DFT results

Formula, Case, Functional, Minimum Ce bond length at the lowest-energy domain-wall site [Å], Bader charge on Ce at the lowest-energy domain-wall site [e], d_min(Ce) in the preferred domain [Å], Bader charge of Ce in its preferred domain [e]
Ce in place of Hf at the head-to-tail 90° domain wall on (011) in polar orthorhombic (Pca21) HfO2, "a twin that exchanges b and c, by the operation (a,c,b), charge 0, defect at (0, 0, 0) of the non-polar parent's cell, one defect per 74 Å² of wall", r2SCAN+rVV10, 2.13, 2.41, 2.11, 2.41